anti-rutile Ti2N / DFT-PBEsol / phonon-limited electrical resistivity at room temperature in the lowest-resistivity direction 11.84 uOhm cm / ratio of the largest to the smallest principal resistivity 2.64 / resistivity due to phonon scattering at 77 K, calculated with Ziman's formula 1.31 uOhm cm / relative temperature coefficient of the electron-phonon resistivity, d(ln ρ)/dT, at room temperature 0.450 % per K / electron momentum relaxation time at room temperature (Drude model) 15.7 fs / unscreened plasma energy ħω_p calculated with the PBEsol functional 3.92 eV